We ran ωB97M-V/SMD//B3LYP-D4 on the aqueous reaction in which the HO2⁻ anion oxidizes the germanium–silicon bond of the SiGe model cluster GeH2(SiH3)-SiH3 (no additional explicit water molecules, 1 M etchant, stepwise oxidation) (remark: this method missed its lab check; the change with temperature is unreliable; with so few waters the separated reactants lie too high, so the etchant seems too reactive; ωB97M-V's barriers for Ge and SiGe are far above those from measured etch rates) and found that its Gibbs energy barrier at 80 °C (largest rise from the reactants or any minimum reached first, even off the path) is 35.6 kJ/mol and its log10 of the Eyring rate per bond in s⁻¹ (80 °C, 1 mol/L of etchant) is 7.6.
When the reaction Y* + 3 HCl(g) + PMe3(g) → Y vacancy holding 3 H + YCl3(PMe3)(g) at a top Y atom (originally bonded to 5 O) on clean Y2O3(111), bixbyite (D5_3) structure (1.94 nm² surface cell) is calculated with HSE06-D3(BJ)//r2SCAN+rVV10 (remark: not checked against measurements), the overall reaction energy per atom removed is -1.73 eV.
We ran DFT (PBEsol) on a random distribution of interstitial oxygen in zirconium trialuminide [I4/mmm, no. 139] (Al3Zr-type structure, defect concentration 5.8 per 100 sites of the host lattice) and found that its root-mean-square displacement of the atoms from their lattice sites is 0.10 Å, its largest principal strain against the perfect crystal at equal volume (in any cell, uncertain by up to 2 points) is 1.5 %, its mean number of Al neighbors of an interstitial is 3 and its mean number of Zr neighbors of an interstitial is 0.9.
We ran HSE06 on r2SCAN geometries on indium arsenide [F-43m, no. 216] (under [110] uniaxial tensile stress) (remark: the same calculation in r2SCAN missed its lab check; a rough estimate, from a coarse k-mesh) and found that its ideal tensile strength (estimated at r2SCAN's peak strain) is 10.8 GPa.
We ran a collision-limit estimate on ωB97M-V//PBE0-D3(BJ) with Lindemann falloff on the gas-phase reaction WOBr4 → WBr4 + O (remark: not checked against measurements; unsure, as CCSD(T) disagrees) and found that its log10 of an upper bound on the rate constant in s⁻¹ (300 °C, in 100 Pa of N2) is -31.7.
We ran B2GP-PLYP-D3(BJ)//ωB97X-D3(BJ) on gaseous Ru(C6H6)2 (name: bis(benzene)ruthenium) (remark: not checked against measurements) and found that its vertical ionization energy is 6.62 eV and its adiabatic ionization energy is 5.69 eV.
We ran r2SCAN meta-GGA on a nearest-neighbor H_i–Zn_Al pair in alpha-alumina (charge 0, atom: O with 1 H at 0.99 Å, 3 Al at 1.88 to 2.11 Å and 1 Zn at 2.40 Å, 1.0 Å from the defect) and found that its Bader charge of O (ground state) is -1.54 e and its change in the Bader charge of O (from the perfect crystal) is 0.14 e.
We ran DD-RSH-CAM on Cu_i in β-molybdenum disilicide (remark: a lower state may be missing; this method missed its lab check) and found that its highest stable charge is 1 e and its lowest stable charge is 0.00 e.
When an O vacancy holding one H in amorphous In-Ga-Zn oxide (In:Ga:Zn = 5:1:6) (charge 0, with H bonded to Zn at 1.60 Å, Zn at 1.69 Å, and 2.27 Å from the nearest O) is calculated with r2SCAN meta-GGA (remark: a learned potential made the glass), the Bader charge of H is -0.43 e.
We ran r2SCAN+rVV10//rev-vdW-DF2 on Cu(CH3N(CH3)CH2C(CH3)O) adsorbed on Al-terminated θ-CuAl2(001) (remark: the same calculation in rev-vdW-DF2 missed its lab check) and found that its formation energy (against Cu(s), CH4(g), H2O(g), NH3(g) and H2(g)) is 3.72 eV.
We ran r2SCAN+rVV10 on HF adsorbed on Ir(111)-(2×2)-O with 0.25 ML O in fcc hollows (0.98 intact molecules per nm²) (remark: at best metastable, as a reacted form is lower in r2SCAN+rVV10) and found that its shortest bond from adsorbate F to surface Ir is 2.57 Å, its shortest hydrogen bond (F-H···O, from the adsorbate's H to the acceptor) is 1.95 Å and its largest change in F-H bond length on adsorption is 0.018 Å.
When a single gas-phase pair of neutral He and W atoms (lowest-energy electronic solution found, head-on encounter, energy as ECM) is calculated with scalar-relativistic ωB97M-V (remark: not checked against measurements), the distance of closest approach (at 300 eV) is 0.4717 Å, the distance of closest approach (at 1000 eV) is 0.2976 Å and the distance of closest approach (at 3000 eV) is 0.1829 Å.
We ran transition-state theory on HSE06-D3(BJ)//r2SCAN+rVV10 on the reaction C5HF6O2* + H* → Hhfac at a full inhibitor layer of hexafluoroacetylacetone (enol) (bound by Hhfac + NH2* → C5HO2F6* + NH3; 1.7 per nm²) on amorphous Si3N4 surface with 4.3 NH2 nm⁻² and 4.3 NH nm⁻² (1.16 nm² supercell) (remark: r2SCAN+rVV10 missed its lab check on layers' densities and losses; its edge-sharing tetrahedra may be unusually reactive; one patch of a glass that a learned potential made; the slab has a lower form) and found that its Arrhenius activation energy of the forward reaction (250 °C) is 3.81 eV, its log10 of the rate constant of the forward reaction in s⁻¹ (250 °C) is -23.4, its log10 of the reverse rate constant in s⁻¹ (250 °C) is 8.6, its Arrhenius activation energy of desorption of the gaseous product (250 °C) is 0.58 eV and its log10 of the rate constant of desorption of the gaseous product in s⁻¹ (250 °C) is 12.0.
We ran transition-state theory on optB88-vdW//r2SCAN+rVV10 on MoCl5 adsorbed on a full inhibitor layer of 2,2,6,6-tetramethyl-3,5-heptanedione (enol) (bound by Hthd + OH* → C11H19O2* + H2O; 1.4 per nm²) on a-SiO2 with an OH site density of 4.1 sites/nm² (1.45 nm² supercell) (remark: not checked against measurements; one patch of a glass that a learned potential made; the reference layer relaxed to a lower form; the slab has a lower form; with estimated vibrations) and found that its Arrhenius activation energy of molecular desorption (400 °C) is 0.73 eV, its log10 of the rate constant of molecular desorption in s⁻¹ (250 °C) is 9.5, its log10 of the rate constant of molecular desorption in s⁻¹ (400 °C) is 11.1 and its log10 of the rate constant of molecular desorption in s⁻¹ (550 °C) is 12.1.
When the gas-phase dissociation SbMe2(SMe) → SbMe2 + SMe is calculated with CCSD(T)//ωB97X-D3(BJ) (remark: not checked against measurements), the bond dissociation energy at 0 K is 2.54 eV.
When the gas-phase dissociative electron attachment e⁻ + SnCl(OH) → SnCl + OH⁻ is calculated with CCSD(T)//ωB97X-D3(BJ) (remark: not checked against measurements), the thermochemical threshold energy at 0 K is 2.26 eV.
We ran r2SCAN meta-GGA on rhombohedral InGaZnO4 (R3m) with Sb substituting for 25% of the Ga (3.1×10²¹ dopants per cm³) (crystal with Ga and Zn in separate layers, periodic array of neutral dopants, at the undoped r2SCAN lattice, site symmetry 3m) (remark: not checked against measurements) and found that its mean nearest-neighbor distance of Sb is 2.122 Å, its shortest nearest-neighbor distance of Sb is 2.055 Å, its longest nearest-neighbor distance of Sb is 2.333 Å, its displacement of Sb from the lattice site is 0.11 Å and its mean nearest-neighbor distance of the replaced atom in the undoped host is 1.932 Å.
We ran transition-state theory on optB88-vdW//r2SCAN+rVV10 on the reaction MoOCl4 → MoOCl4* (between the inhibitors) at a full inhibitor layer of butanal (bound by butanal → C4H7O* + ½ H2; 5.9 per nm²), less one molecule per cell, on clean (110) surface of molybdenum (lateral cell area 1.54 nm², under 10 Pa of gas) (remark: not checked against measurements; from a constrained structure, not a true saddle; other bonds change too; the adsorbed precursor is ionized, so this holds only at about one per cell; the product can fall back, so it assumes a further step that takes 1 s; the top may be a constrained point on the way into the layer; with estimated vibrations) and found that its log10 of the net rate per site in s⁻¹, ignoring competing reactions (250 °C) is -0.1, its log10 of the net rate per site in s⁻¹, ignoring competing reactions (400 °C) is -0.6 and its log10 of the net rate per site in s⁻¹, ignoring competing reactions (550 °C) is -2.7.
We ran B2GP-PLYP-D3(BJ)//ωB97X-D3(BJ) on the gas-phase reaction e + MoO2HCl → MoO2H⁺ + Cl + 2e with rearrangement of the fragment ion (remark: not checked against measurements) and found that its thermochemical threshold energy at 0 K is 12.82 eV.
We ran PBE0-D3(BJ)//ωB97X-D3(BJ) on dissociative electron attachment to gas-phase CF2=CH giving F⁻ + C2HF (parent molecule: 2,2-difluorovinyl radical) (remark: not checked against measurements) and found that its thermochemical threshold energy at 0 K is -0.32 eV.
We ran ωB97M-V//ωB97X-D3(BJ) on the gas-phase dissociation WCl4(OH)⁺ → WCl4⁺ + OH (remark: not checked against measurements) and found that its dissociation energy at 0 K is 3.15 eV.
We ran BEEF-vdW on rev-vdW-DF2 geometries on an ordered monolayer of the thiol C18H38S (R-SH → RS* + H*, R = octadecyl, H* on a surface anion) on bare AlN(10-10) (remark: not checked against measurements; a small difference, which magnifies errors) and found that its reaction energy per added molecule (on going from 2.59 to 3.24 per nm², negative if favourable) is -4.5 eV and its reaction energy per added molecule (on going from 3.24 to 4.32 per nm², negative if favourable) is -3.3 eV.
We ran BEEF-vdW on rescaled rev-vdW-DF2 geometries on the F_Si defect 2.5 Å beneath the Ni/Si-terminated (111) surface of NiSi (b < a < c setting) (remark: the same calculation in rev-vdW-DF2 missed its lab check on pure metals) and found that its substitution energy (F taken from gaseous HF minus ½ H2, Si returned to solid Si) is 2.71 eV and its segregation energy (from the like site 4.9 Å deep, negative if this site is favored) is 0.10 eV.
We ran optB88-vdW//r2SCAN+rVV10 on bis(ethylcyclopentadienyl)ruthenium adsorbed on a full inhibitor layer of aniline (bound by aniline + OH* → C6H6N* + H2O; 2.3 per nm²) on hydroxylated monoclinic ZrO2(-111), with 4.5 bridging OH per nm² (1.33 nm² cell) (remark: not checked against measurements) and found that its molecular adsorption energy (negative if bound) is -1.21 eV.